LDA run on (010)-oriented Ti2ZnGe3 surface (Amm2, #38), film thickness 9.1 Å finished: density of states within about 0.2 eV of the Fermi level = 0.827 states/eV per atom
OFR2 run on CdZnGeO4 (Imma, #74), Sb dopant on a Zn site (Sb_Zn), 1 in every 4 substituted finished: theoretical widest gap near the Fermi level = 0.864 eV, theoretical gap between filled and empty levels = 0.000 eV
PBEsol run on (100)-oriented HfNb6Mo2 surface (C2/m, #12), film thickness 9.8 Å finished: theoretical band gap = 0.00 eV
PET-OMat-S (machine-learned potential) run on MnB2 (P6/mmm, #191), neutral B-site vacancy (V_B), 24-site supercell, μ_Mn at the Mn-rich limit finished: formation energy = -0.03 eV